Simulation summary

C11H14N4O7 [P-1]; r²SCAN+rVV10; electrons per atom (filled shells, C 2p) 2.7; band centre from the valence band top (filled shells, C 2p) -4.76 eV; electrons per atom (filled shells, H 1s) 0.7; band centre from the valence band top (filled shells, H 1s) -5.22 eV; electrons per atom (filled shells, O 2p) 4.4; band centre from the valence band top (filled shells, O 2p) -3.51 eV
Al2(SeO4)3 [R-3]; r²SCAN; electrons per atom (filled shells, Al 3p) 0.7; band centre from the valence band top (filled shells, Al 3p) -5.54 eV; electrons per atom (filled shells, Se 4p) 1.4; band centre from the valence band top (filled shells, Se 4p) -5.67 eV; electrons per atom (filled shells, O 2p) 4.9; band centre from the valence band top (filled shells, O 2p) -2.35 eV
C9H6Cu3O9 [P21/m]; r²SCAN+rVV10; electrons per atom (filled shells, O 2p) 4.9; band centre from the valence band top (filled shells, O 2p) -4.25 eV
Hf3Pd12Bi [No. 123]; r²SCAN; electrons per atom (filled shells, Bi 6p) 3.1; band centre from the Fermi level (filled shells, Bi 6p) -4.37 eV
NiCrTiS4 [No. 74]; r²SCAN; electrons per atom (filled shells, S 3p) 4.7; band centre from the Fermi level (filled shells, S 3p) -4.06 eV
HfNiRhSn [No. 216]; r²SCAN; electrons per atom (filled shells, Hf 5d) 3.0; band centre from the Fermi level (filled shells, Hf 5d) -3.23 eV; electrons per atom (filled shells, Ni 3d) 8.9; band centre from the Fermi level (filled shells, Ni 3d) -2.01 eV; electrons per atom (filled shells, Rh 4d) 8.4; band centre from the Fermi level (filled shells, Rh 4d) -3.10 eV
La4Au3Al [No. 25]; r²SCAN; electrons per atom (filled shells, Al 3p) 2.1; band centre from the Fermi level (filled shells, Al 3p) -1.47 eV
La2Ir3PtGe4 [No. 115]; r²SCAN; electrons per atom (filled shells, La 5d) 2.2; band centre from the Fermi level (filled shells, La 5d) -2.90 eV; electrons per atom (filled shells, La 4f) 0.2; band centre from the Fermi level (filled shells, La 4f) -2.04 eV; electrons per atom (filled shells, Ir 5d) 8.1; band centre from the Fermi level (filled shells, Ir 5d) -2.97 eV
BaSr2F [Fd-3m]; r²SCAN+rVV10; electrons per atom (filled shells, Ba 5p) 6.0; band centre from the Fermi level (filled shells, Ba 5p) -14.65 eV; electrons per atom (filled shells, F 2p) 5.8; band centre from the Fermi level (filled shells, F 2p) -8.01 eV
Pt3ZnB [No. 12]; r²SCAN; electrons per atom (filled shells, Pt 5d) 9.0; band centre from the Fermi level (filled shells, Pt 5d) -3.64 eV; electrons per atom (filled shells, Zn 3d) 10; band centre from the Fermi level (filled shells, Zn 3d) -7.23 eV; electrons per atom (filled shells, B 2p) 2.5; band centre from the Fermi level (filled shells, B 2p) -5.41 eV
Pd2Ag3Au2 [No. 12]; r²SCAN; electrons per atom (filled shells, Pd 4d) 9.5; band centre from the Fermi level (filled shells, Pd 4d) -2.13 eV; electrons per atom (filled shells, Ag 4d) 9.9; band centre from the Fermi level (filled shells, Ag 4d) -4.52 eV; electrons per atom (filled shells, Au 5d) 9.8; band centre from the Fermi level (filled shells, Au 5d) -4.21 eV
Rb2NbF7 [C2/c]; r²SCAN; electrons per atom (filled shells, Rb 4p) 6.0; band centre from the valence band top (filled shells, Rb 4p) -6.73 eV; electrons per atom (filled shells, Nb 4d) 2.1; band centre from the valence band top (filled shells, Nb 4d) -3.34 eV; electrons per atom (filled shells, F 2p) 5.6; band centre from the valence band top (filled shells, F 2p) -1.58 eV